triclinic Mo2Na8N4SO3 (No. 1), at 2.5 GPa by r2SCAN (remark: doubtful) => directionally averaged hole effective mass (harmonic mean) 5.306 mₑ
orthorhombic Co4Ir2V3Ta (No. 26) by r2SCAN => crystallographic density Dx 12.66 g/cm^3, average nearest-neighbour interatomic distance 2.379 Å, a-axis length 5.701 Å, unit-cell edge length b 6.636 Å, lattice parameter c 6.615 Å
RuCo3GeSi3 (R3), -2% biaxial strain in the (0001) plane by PBEsol => DOS within ~0.2 eV of EF 0.578 states/eV per atom, spin polarization near the Fermi level -30.00 %, largest local spin magnetic moment μ_spin 0.268 Bohr magnetons, strain energy Es 11.29 meV per atom, half-trace of the in-plane stress tensor (compression negative) -8.091 GPa
Pt4Ni2Pd3 (Immm) by LDA => net magnetic moment μ 0.3 μB/atom